DFT results

Mg2Rh3In in Cmmm, neutral In vacancy, 54-atom cell; DFT-PBEsol; density of states within about 0.4 eV of the Fermi level 0.650 states/eV per atom
Cd5HgSSe5 in R3, Cd_i×, 24-atom cell, from the pure elements; DFT-PBEsol; formation energy 0.64 eV
Ga8Se3S5 in Cm; PET-OMat-S+D3(BJ) (machine-learned potential); shear modulus (Hill average) 21.52 GPa; Young's modulus (Hill average) 53.37 GPa; highest zone-centre vibration of the computed cell 340.8 cm⁻¹; energy of mixing from GaSe and GaS in the P63/mmc structure 5.984 meV/atom; Poisson's ratio (Hill average) 0.240
Lu2W3O12 in C2/c; DFT-r2SCAN; formation energy -2.83 eV per atom
Ni2CuTe2S4 in Cm; DFT (LDA); calculated band gap 0.00 eV
HfNb2TiO8 in Pm, V_Nb× (site 2 of 2), 24-atom cell, from the pure elements; MACE-MPA-0 (machine-learned potential); formation energy 4.33 eV
CoAsS in Pmn2_1, O_S, 1 in 8; r2SCAN+rVV10 (remark: doubtful: it includes the strain energy of another functional's geometry); substitution energy 0.03 eV
Sr2Li2CuAgO4 in C2; evGW0@PBEsol; calculated band gap 3.20 eV